{"formula": "MgMoO₄", "sg": "Cmcm, orthorhombic", "measured": "MgMoO4 (C2/m): formation enthalpy = -341.2 kcal/mol (298 K, EMF)", "xc": "r²SCAN", "heat of formation [eV/atom]": -2.48}
{"formula": "Mg(H2PO4)2·4H2O", "sg": "P-1", "xc": "r2SCAN+rVV10", "heat of formation [eV/atom]": -1.61}
{"formula": "MgGaN", "sg": "P4/nmm, tetragonal", "xc": "r²SCAN", "heat of formation [eV/atom]": -0.59}
{"formula": "kesterite Cu₂ZnGeSe₄", "xc": "r²SCAN", "heat of formation [eV/atom]": -0.44}
{"formula": "Ba2ScGaO5", "sg": "Imma", "xc": "r²SCAN", "heat of formation [eV/atom]": -3.03}
{"formula": "Sr₄AlRuO₈", "sg": "Cmmm, orthorhombic", "xc": "r²SCAN", "heat of formation [eV/atom]": -2.76}
{"formula": "Rb2SiAs2", "sg": "Ibam", "xc": "r2SCAN+rVV10", "heat of formation [eV/atom]": -0.58}
{"formula": "Cs2HfGe3O9", "sg": "P63/m", "xc": "r²SCAN", "heat of formation [eV/atom]": -2.34}